Simulation summary

hexagonal Ta₄ZrN₅ [P6̄m2, No. 187], at the lattice parameters of Ta₄NbN₅
functional: r2SCAN meta-GGA
calculated Eg: 0.0 eV

monoclinic NbMo₃As₄ [Pm, No. 6]
functional: PW91
calculated Eg: 0.0 eV

trigonal YGa₂N₃ [P3m1, No. 156], at the lattice parameters of InGa₂N₃
functional: HSE06@PBE
calculated Eg: 2.4 eV

cubic HfNiSi [F4̄3m, No. 216], biaxial ε∥ = -3%, (001) plane
functional: GW (G0W0 from PBE)
calculated Eg: 1.2 eV

orthorhombic TaW₂ [Fmmm, No. 69], biaxial ε∥ = +1.2%, (001) plane
functional: GGA-PBE
calculated Eg: 0.0 eV

W5Ge3 [P63/mcm], -0.5% biaxial strain in the (10-10) plane
functional: GGA-PBE
calculated Eg: 0.0 eV

orthorhombic TiNbO₄ [Pmma, No. 51], -2.25% strain along the [010] axis, no transverse cell relaxation
functional: r2SCAN meta-GGA
calculated Eg: 0.0 eV

rutile HfO₂, biaxial ε∥ = +3%, (001) plane
functional: GW (G0W0 from PBE)
calculated Eg: 5.3 eV
measured: unstrained HfO2 (monoclinic, P21/c): band gap 5.8 eV